TiSiO$_{4}$ [Cmmm] by PBEsol → conduction-band effective mass 0.82 m_e
Ca$_{3}$PI$_{3}$ [Pmm2] by LDA → conduction-band effective mass 0.65 m_e
Li$_{2}$MgI$_{4}$ [C2/m] by r2SCAN → conduction-band effective mass 0.57 m_e
Zn6S3Te2Se [C2] by LDA → conduction-band effective mass 0.11 m_e
MoIn$_{2}$SbO$_{8}$ [Cmmm] by HSE06 (remark: not the ground state) → conduction-band effective mass 0.68 m_e
AlClBrI [P21/m] by rVV10 → conduction-band effective mass 0.40 m_e
Ba$_{2}$SiSe$_{5}$ [Cm] by optB88-vdW → conduction-band effective mass 0.87 m_e
SrCa$_{2}$N$_{2}$ [P$\bar{3}$m1] by EV93 → conduction-band effective mass 0.29 m_e